First-principles data

A Zn atom (bonded to 4 O; 3.30 Å from the defect) at an O vacancy holding one H (charge -1; as H on metal; the missing O was bonded to 4 Zn; nearest metals Zn at 1.7 Å, Zn at 2.0 Å, Zn at 2.3 Å, Zn at 2.7 Å and Zn at 3.3 Å) in amorphous Ga-Zn oxide (Ga:Zn = 1:2) was studied in r2SCAN (remark: not checked against measurements; a learned potential made the glass; it may ionize in a larger cell; metals trap two of the electrons, and in HSE06 such forms are almost never as stable as charge +1; includes a lasting rearrangement of the glass; without the cell's charged background, about 0.2 eV higher per unit of positive charge; with the core hole its sign may differ), where its Zn 1s BE shift (initial state only) vs. mean Zn BE of the defect-free film equals -0.36 eV and its initial-state Zn 1s core-level binding energy shift relative to the same atom in the defect-free structure equals -0.20 eV.

Mg on the Hf sublattice in amorphous HfO2/amorphous SiO2 between TiN(001) electrodes with 1.7 excess O per square nanometre (interface 1 (with the amorphous HfO2), 2.5 Å from the electrode's outermost plane, site with 1 N + 6 O neighbours, 8.6×10¹³ per cm²) was studied in LAK (remark: one site in one model; only its sign was checked against measurements), where its electron barrier shift (positive for an increase in effective work function) equals 0.31 eV.

Within optB88-vdW//rev-vdW-DF2, the reaction O2* → 2 O* on Ir(111) precovered with 1.9 (Cp) per nm² (1.61 nm² cell) (remark: the same calculation in rev-vdW-DF2 missed its lab check on clean surfaces' barriers; the layer has a lower arrangement that the search missed) is found to have an E_TS − E(separately adsorbed products) of 2.27 eV.

Within RPBE//rev-vdW-DF2, the reaction Al(N(CH3)2)2(Cp)* → Al(N(CH3)2)(Cp)* + N(CH3)2* on Al-terminated NiAl(100) (remark: this method puts whole depositions too far uphill; an adsorbate's ring lies on the surface, and has nearly left its metal) is found to have a reaction energy at infinite separation of the adsorbed species of -0.26 eV.

Within ωB97X-D3(BJ), the gas-phase protolysis BBr3 + H2O2 → BBr2OOH + HBr is found to have a Δ‡S at 298 K and 1 bar (singlet PES, referenced to separated reactants) of -153.6 J/(mol K) and a zero-point energy correction to the activation enthalpy from separated reactants (singlet pathway) of -8.8 kJ mol⁻¹.

V_S near the interface of amorphous HfO2 deposited on monolayer WS2 (distance to interface 1 = 1.5 Å, in 1L-WS2) was studied in TASK (remark: one site in one model; the same calculation in HSE06 missed its lab check), where its ε(0/-1) − E_VBM (monolayer WS2) equals 1.54 eV.

A surface Hf atom (bonded to 6 O; 0.8 Å below the adsorbate-free surface's top heavy atom) beside intact adsorbed C2H4 on bare m-HfO2(001) surface (coverage = 0.95/nm2) was studied in HSE06 ΔSCF on r2SCAN+rVV10 geometries (remark: its lab check passed, but had no case like this; the surface is metastable, as it has a lower form; its calibration, in a metal, may not carry over; a bond of the surface opens; less sure for a transition metal in a compound), where its Hf 4f7/2 core ionization energy (relative to the vacuum level of the surface with no adsorbate, calibrated using one experimental peak) equals 22.17 eV.

An N atom (in C8H20HfN2; bonded to 2 C and Hf; one of 2 alike) of the adsorbed product of the step O-Hf(NEt2)3* + H → O-Hf(NEt2)2* + HNEt2 (earlier: Hf(NEt2)4 binds at O-H and loses NEt2 as HNEt2) on α-cristobalite SiO2(101) with 4.9 single silanols per nm² (coverage 0.61 per nm²) was studied in r2SCAN ΔSCF on r2SCAN+rVV10 geometries (remark: not checked against measurements; the product may have lower forms), where its core-level N 1s binding-energy shift relative to N bonded to 2 C and Hf in gaseous Hf(NEt2)4 equals 0.01 eV, its initial-state part of the N 1s shift (relative to N bonded to 2 C and Hf in gaseous Hf(NEt2)4) equals 0.51 eV and its final-state (screening) part of the N 1s shift (relative to N bonded to 2 C and Hf in gaseous Hf(NEt2)4) equals -0.50 eV.

Within optB88-vdW//rev-vdW-DF2, AlH(2,4-pentanedionate) on RuAl(110) with Al/Ru termination (acac: acetylacetonate) (remark: the same calculation in rev-vdW-DF2 missed its lab check) is found to have an E_form using solid Al and CH4, H2O and H2 gases as references of 0.93 eV.

Within r2SCAN, an O atom (bonded to 2 In and 1 Ga; to 3 In and 1 Ga without the defect; 2.58 Å from the defect) at interstitial H (charge -1; as a hydroxyl; nearest metals Ga at 2.5 Å, Zn at 2.7 Å, In at 2.7 Å, Ga at 3.0 Å and In at 3.0 Å) in amorphous In-Ga-Zn oxide (In:Ga:Zn = 1:4:1) (remark: not checked against measurements; a learned potential made the glass; it may ionize in a larger cell; metals trap two of the electrons, and in HSE06 such forms are almost never as stable as charge +1; includes a lasting rearrangement of the glass; without the cell's charged background, about 0.2 eV higher per unit of positive charge; with the core hole its sign may differ) is found to have an O 1s BE shift (initial state only) vs. mean O BE of the defect-free film of -0.24 eV and an initial-state O 1s core-level binding energy shift relative to the same atom in the defect-free structure of -0.99 eV.

Within r2SCAN, the (Si_C–H_i) defect complex in 4H-SiC (quasi-cubic (k) C site, total magnetic moment 1 μB for q = 0 and 0 μB for q = -1, metastable configuration for q = 0) (remark: one charge is never the lowest (negative U); this method missed its lab check) is found to have an acceptor ionization energy (−1/0) of 1.15 eV and a (−1/0) level's depth below the conduction band minimum of 1.46 eV.

A Pt_Zn center in wurtzite ZnO (P63mc) (charge -1, spin 1/2, about Cs symmetry, nucleus: O with 4 Zn at 1.96 to 1.99 Å, 3.09 Å from the atom with the most spin) was studied in r2SCAN on HSE06 geometries (remark: in a test radical the isotropic part was over 25% off the all-electron value), where its ¹⁷O isotropic hyperfine coupling constant equals -47.3 MHz and its ¹⁷O anisotropic HFCC A_aniso (A∥ = A_iso + 2A_aniso) equals -7.06 MHz.

The ligand transfer F* + SiCl(CH3)3 → Cl* + SiF(CH3)3, which hands Cl to a top Si atom (originally bonded to 3 N and 1 F) on β-Si3N4(0001) with 6.0 F and 6.0 NH per nm² (1.50 nm² cell) was studied in r2SCAN+rVV10, where its interatomic Cl-Si distance in the activated complex (bond made by the reaction) equals 2.34 angstrom, its interatomic Si-F distance in the activated complex (bond made by the reaction) equals 1.77 angstrom, its silicon-chlorine distance in the transition-state geometry, for the bond that breaks equals 2.72 angstrom, its fluorine-silicon distance in the transition-state geometry, for the bond that breaks equals 2.01 angstrom and its lower limit of the imaginary vibrational frequency at the transition state equals 98 1/cm.

the gas-phase abstraction Rh(EtCp)(chd) + CH3 → Rh(cyclo[C(CHCH3)CHCHCHCH])(chd) + CH4 (chd: 1,3-cyclohexadiene) was studied in PW6B95-D3(BJ)//ωB97X-D3(BJ) (remark: the same calculation in ωB97M-V missed its lab check on activation energies), where its activation enthalpy at 298 K relative to the separated reactants on the doublet surface equals 25.2 kJ mol⁻¹.

Within r2SCAN+rVV10, one H2 molecule in glassy ZnSnO3 (remark: not checked against measurements; a learned potential made the glass; for the intact gas, which may also react with the glass; in some cells one of the path's saddles is unconfirmed, so the barrier may be too low, or a lower path may be missing, or the gas reacts beyond the saddle, or the energy may include a settling of the glass) is found to have an energy barrier for permeation from the gas phase to the highest saddle point on the most favourable path through the glass, median across 3 simulation cells of 1.66 eV and an E_top − E_gas for permeation, ZPE included (highest point of the easiest path through the glass above the free-gas level, 3-cell median) of 1.85 eV.

A Mg_Ti center in rhombohedral TiBaO3 was studied in HSE06, where its highest thermodynamically stable charge state equals 1 e and its lowest stable charge state q equals -2 e.

Within r2SCAN+rVV10//rev-vdW-DF2, the reaction AlH3(N(CH3)3)* → AlH2(N(CH3)3)* + H* on Al-terminated Al3Ta(110) precovered with 7.2 Cl per nm² (1.4 nm² of surface per periodic cell) (remark: the same calculation in rev-vdW-DF2 missed its lab check on clean surfaces' barriers; the layer has a lower arrangement that the search missed; the surface itself rearranges; may include a further rebuilding of the surface) is found to have a transition-state level on the energy profile, with the gas-phase reactant as zero of -1.73 eV.

Within dielectric-dependent range-separated hybrid r2SCAN, Sb on Se's site in free-standing monolayer 1T-ZrSe2 (remark: a further charge may be stable) is found to have a q_max (stable charge states) of 2 e and a minimum stable defect charge q_min of -1 e.

Re transport along the (10-12)/[1-210] symmetric tilt grain boundary in hexagonal close-packed Ru was studied in PBEsol (remark: the same calculation in r2SCAN missed its lab check), where its migration energy of the substitutional rhenium–ruthenium vacancy complex along [1-210] equals 2.36 eV and its migration energy of the substitutional rhenium–ruthenium vacancy complex along [10-1-1] equals 2.79 eV.

Within DD-r2SCAN, the (Fe_Ga–F_i) defect complex in wurtzite GaN (total magnetic moment 3 μB for q = +1 and 4 μB for q = 0, metastable configuration at q = 0) (remark: the same atoms are lower as another defect; may be a broken-symmetry spin state; the pair isn't bound at some charges; such values missed their lab check) is found to have a vertical optical emission energy, conduction band to defect, charge +1 before capture of 2.48 eV and a vertical photoionization energy for hole emission from charge state +1 of 1.21 eV.

Within r2SCAN, an O atom (bonded to 2 Ga and 1 Zn; 3.00 Å from the defect) at interstitial H (charge -1; as H on metal; nearest metals Ga at 1.5 Å, Ga at 2.5 Å, Ga at 2.8 Å, Ga at 2.9 Å and Ga at 2.9 Å) in amorphous ternary oxide containing gallium and zinc in a mole ratio of 5 to 1 (remark: not checked against measurements; a learned potential made the glass; usually not the lowest form at this charge; includes a lasting rearrangement of the glass; without the cell's charged background, about 0.2 eV higher per unit of positive charge; with the core hole its sign may differ) is found to have an O 1s BE shift (initial state only) vs. mean O BE of the defect-free film of -0.36 eV and an initial-state O 1s core-level binding energy shift relative to the same atom in the defect-free structure of -0.13 eV.

polar orthorhombic (Pca21) Hf0.5Zr0.5O2 with Ba on 3.12% of the cation sites and compensating vacancies on 1.56% of the O sites ((001) film at -1% biaxial strain, one quasi-random Zr16Hf15BaO63 cell, uniform polarization reversal through the tetragonal structure) was studied in PBEsol (remark: not checked against measurements), where its ferroelectric switching energy barrier equals 61.6 meV per formula unit, its E_reversed − E_initial (dopants fixed in place) equals 48.3 meV per formula unit and its half the switched polarization along c equals 50.6 μC cm⁻².

Within r2SCAN, AlAs (F-43m) (in biaxial tension in (110), equal strains in the plane, free along its normal) is found to have a length of the most stretched Al–As bond at 10% biaxial strain of 2.675 angstrom, a length of the most stretched Al–As bond at 12% biaxial strain of 2.729 angstrom, a length of the most stretched Al–As bond at 14% biaxial strain of 2.784 angstrom, a length of the most stretched Al–As bond at 16% biaxial strain of 2.848 angstrom, a length of the most stretched Al–As bond at 18% biaxial strain of 2.913 angstrom and a length of the most stretched Al–As bond at 20% biaxial strain of 2.982 angstrom.

Within HSE06-D3(BJ)//r2SCAN+rVV10, the reaction In(CH3)3(g) → In(CH3)2* + CH3* (dissociative adsorption; In(CH3)2 goes to the Sb atom and CH3 to the Ga atom) at two bonded surface atoms (bare Ga and bare Sb) on clean GaSb (110) (cell cross-section 1.58 nm² parallel to the surface) (remark: not checked against measurements) is found to have an adsorption energy before reaction (negative if bound) of -0.88 eV and a reaction energy relative to the separated reactants of -1.95 eV.